First-principles data

| Crystal | Case | Theory | Remark | Result |
|---|---|---|---|---|
| Cu (111), bare | H2O adsorbed on a full inhibitor layer of ethanol (bound by EtOH → C2H5O* + ½ H2; 4.7 per nm²), slab cell with a surface area of 1.48 nm² | transition-state theory on r²SCAN+rVV10 | this method missed its lab check on layers' densities and losses; includes a rearrangement of the surface | Arrhenius desorption activation energy of the intact molecule at 250 °C 0.45 eV; log10 A (s⁻¹), molecular desorption, 250 °C 16.9; log10 of the rate coefficient for molecular desorption in s⁻¹ at 150 °C 11.5; log10 of the rate coefficient for molecular desorption in s⁻¹ at 250 °C 12.5 |
| gas-phase dissociation AuCl(PMe3) → AuCl + PMe3 | - | PBE0-D3(BJ)//ωB97X-D3(BJ) | not checked against measurements | bond strength (BDE, 0 K) 3.18 eV |